Calculated properties

At the r2SCAN level, V (vanadium) in Im-3m (in tension along [100], other stresses relaxed) (remark: past the first instability in r2SCAN) shows a spacing of the V-V neighbours stretched most by the load at 20% strain in tension of 3.579 Å.